- (H3O)HgF3 (space group R-3): r2SCAN+rVV10 formation enthalpy -1.4 eV per atom
- Ta9W (space group Cmmm): r2SCAN+rVV10 formation enthalpy 0.0 eV per atom
- Ba4Mo3Se7 (space group Fm-3m): DFT-r2SCAN formation enthalpy -1.5 eV per atom
- TaPt (space group P4/nmm): DFT-r2SCAN formation enthalpy -0.7 eV per atom
- La2Mo2O9 (space group P1): DFT-r2SCAN formation enthalpy -2.9 eV per atom
- Ba15Sc16Ir4O45 (space group C2/m): DFT-r2SCAN formation enthalpy -3.1 eV per atom
- Sr3BN3 (space group P4/mmm): r2SCAN+rVV10 formation enthalpy -1.2 eV per atom
- ScTi2Al3 (space group Cmmm): DFT-PBEsol formation enthalpy -0.4 eV per atom
- Gd2WO6 (space group P212121): DFT-r2SCAN formation enthalpy -3.2 eV per atom [experiment: Gd2WO6 (C2/c): formation enthalpy = -2824 kJ/mol]
- Ba2O(O2) (space group I41/amd): HSEsol formation enthalpy -2.3 eV per atom
- ErNiAl4Ge2 (space group R-3m): DFT (LDA) formation enthalpy -0.5 eV per atom
- Cu6Si (space group Cmcm): DFT-r2SCAN formation enthalpy 0.0 eV per atom
- PbCu3O4 (space group Pm-3n): r2SCAN+U formation enthalpy -0.8 eV per atom
- La3ThTi2V2O12 (space group P1): DFT-r2SCAN formation enthalpy -3.4 eV per atom
- Be3GePN5 (space group Pna21): DFT-r2SCAN formation enthalpy -1.0 eV per atom
- MoOsAlSi2 (space group I4mm): DFT-r2SCAN formation enthalpy -0.4 eV per atom